First-principles data

We ran harmonic transition-state theory on RPBE//rev-vdW-DF2 on SiH₃CH₃* dissociation into CH₃* + SiH₃* on ScSi(010) with a mixed Sc/Si termination (c < a < b) and found that its log10 of the forward rate constant in s⁻¹ (200 °C) is 7.0, its log10 of the forward rate constant in s⁻¹ (300 °C) is 8.1, its log10 of the forward rate constant in s⁻¹ (400 °C) is 8.9 and its log10 of the reaction probability per collision from the gas (300 °C) is -3.7. We ran harmonic transition-state theory on optB88-vdW//rev-vdW-DF2 on the reaction Al(CH₃)₂* + TiI₄* → Al(CH₃)₂I* + TiI₃* on the Al-terminated Al₃Ti(110) surface (remark: the same calculation in rev-vdW-DF2 missed its lab check on barriers; the saddle is only one stage's, and another may be higher; DFT didn't follow the whole path; further bonds break past the saddle) and found that its log10 of the forward rate constant in s⁻¹ (200 °C, per site at unit coverages) is 9.9, its log10 of the forward rate constant in s⁻¹ (300 °C, per site at unit coverages) is 10.2 and its log10 of the forward rate constant in s⁻¹ (400 °C, per site at unit coverages) is 10.5. We ran harmonic transition-state theory on RPBE//rev-vdW-DF2 on the dissociation of adsorbed SiN into adsorbed N and adsorbed Si on the Si-terminated Mo₃Si(110) surface and found that its log10 of the forward rate constant in s⁻¹ (200 °C) is 4.6, its log10 of the forward rate constant in s⁻¹ (300 °C) is 6.0, its log10 of the forward rate constant in s⁻¹ (400 °C) is 7.0 and its log10 of the backward rate constant in s⁻¹ (300 °C, per site at unit coverages) is 8.3. When the surface step BH₂OC(CF₃)(CHC(CF₃)(O))* → BHOC(CF₃)(CHC(CF₃)(O))* + H* on the Ir(211) surface is calculated with harmonic transition-state theory on RPBE//rev-vdW-DF2 (remark: a bond is so stretched that an adsorbate may be little more than its pieces; the barrier may be far too high, as the path may not begin at the reactant's lowest pose), the log10 of the forward rate constant in s⁻¹ (200 °C) is 2.5, the log10 of the forward rate constant in s⁻¹ (300 °C) is 4.3 and the log10 of the forward rate constant in s⁻¹ (400 °C) is 5.5.